Computed values

PBE run on ZrMnCoAl (F-43m) finished: volume = 14.1 A^3/atom
PBE0@PBE run on alpha-lead fluoride, (001) biaxial strain, ε = +3.6% finished: computed energy gap = 6.34 eV [experimental value: unstrained PbF2 (cubic, Fm-3m): band gap = 5.0 eV]